1. tetragonal Tl2(BF4)F [#121]: r²SCAN magnetic moment 0.00 μB/atom
2. Sc5U3S8 [R-3m]: r2SCAN+rVV10 maximum on-site magnetic moment 2.24 μ_B, saturation magnetization 0.32 T, spin polarization ratio at the Fermi energy (absolute value) 33 %, energy of the lowest non-ferromagnetic order relative to the ferromagnetic state 6 meV per magnetic atom